With GGA-PBEsol, we obtain for a neutral N-on-C antisite defect (NC) in Hf4CN3 (Pm-3m, No. 221) (32-atom supercell, referenced to the pure elements) a formation energy of -1.65 eV.

With DFT-LDA, we obtain for a neutral missing O atom (VO) (5-fold site) in CuBa2HgO4 (P4/mmm, No. 123) (32-atom supercell, referenced to the pure elements) a formation energy of 2.63 eV.

Calculations on NbTa3C4 (Pm-3m, No. 221) with DFT-LDA yield a density of states within about 0.4 eV of the Fermi level of 0.312 states/eV per atom and an energy of mixing from TaC and NbC in the Fm-3m structure of -2.342 meV/atom.

With rSCAN, we obtain for L10 PdPt (P4/mmm) (remark: doubtful: it includes the strain energy of another functional's geometry) an energy of mixing from Pt and Pd in the Fm-3m structure of -30.65 meV/atom.

Calculations on an In-on-Ge substitution (InGe) in WGeSi (I4mm, No. 107) (substituted fraction x = 1/9) with vdW-DF-C09 yield a density of states within about 0.4 eV of the Fermi level of 0.217 states/eV per atom.

Calculations on Sn2AlGaMn2 (P4mm, No. 99) with r²SCAN yield a density of states within about 0.4 eV of the Fermi level of 0.454 states/eV per atom, a spin polarisation near the Fermi level of -32.15 % and a largest spin moment on one atom of 3.472 μB.

With SevenNet-l3i5+D3(BJ) (machine-learned potential), we obtain for a neutral missing N atom (VN) (next to 3 Si and 1 Zn) in ZnSiN2 (P3m1, No. 156) (36-atom supercell, referenced to the pure elements) a formation energy of 4.60 eV.

Calculations on W2NbCN2 (P-6m2, No. 187) with PET-MAD-S 1.6 (machine-learned potential) yield a shear modulus (Hill average) of 168.6 GPa, a Young's modulus (Hill average) of 421.9 GPa, an elastic constant C11 of 469.2 GPa, an elastic constant C12 of 177.2 GPa, an elastic constant C13 of 164.5 GPa and an elastic constant C33 of 610.0 GPa.

Calculations on SnSSe (C2/m, No. 12) with MACE-MPA-0+D3(BJ) (machine-learned potential) yield a formation energy of -0.48 eV per atom.

Calculations on a (11-20) film of MoC (roughly 7 Å in thickness, outermost C sites occupied by Ge) with r²SCAN yield a density of states within about 0.2 eV of the Fermi level of 0.608 states/eV per atom.

With GGA-PBEsol, we obtain for a (100)-oriented CoFeAs2 surface (Pmn2_1, No. 31) (10.2 Å slab) (remark: doubtful) a work function of 4.86 eV.

With GGA-PBE, we obtain for a (110)-oriented TiN surface (4.5 Å slab) a density of states within about 0.2 eV of the Fermi level of 0.536 states/eV per atom.